Calculated properties

bare NiSi (010) substrate (Pnma axes, b < a, c), surface Ni atom (bonded to 5 Si, and to Cl of the adsorbate; 0.2 Å above the adsorbate-free surface's top heavy atom) beside reacted WCl5 (split into Cl4W (on Ni and Si) and Cl (on Si)), θ = 0.89 nm⁻² / r2SCAN ΔSCF on r2SCAN+rVV10 geometries (remark: its lab check passed, but had no case like this; the thin slab distorts; the surface is metastable, as it has a lower form; other products may be lower) / E_B(Ni 2p3/2) − E_B(substrate Ni 2p3/2): -1.21 eV / initial-state term of ΔE_B(Ni 2p3/2) relative to the substrate line: -0.86 eV / Ni 2p3/2 XPS shift due to final-state effects, measured from the substrate's own peak: -0.35 eV